{"formula": "tetragonal HfMo₂", "sg": "I4/mmm", "xc": "r2SCAN", "field gradient Vzz (Hf) [×10²¹ V/m²]": -4.69, "field gradient's asymmetry (Hf)": 0.00, "quadrupole coupling size (Hf) [MHz]": 382, "highest NQR line (Hf) [MHz]": 81.9, "field gradient Vzz (Mo) [×10²¹ V/m²]": 2.50, "field gradient's asymmetry (Mo)": 0.00}
{"formula": "Ag2MnInS4", "sg": "I-4", "xc": "r2SCAN", "field gradient Vzz (Mn) [×10²¹ V/m²]": -0.37, "field gradient's asymmetry (Mn)": 0.00, "quadrupole coupling size (Mn) [MHz]": 2.98, "highest NQR line (Mn) [MHz]": 0.894, "field gradient Vzz (In) [×10²¹ V/m²]": -0.97, "field gradient's asymmetry (In)": 0.00}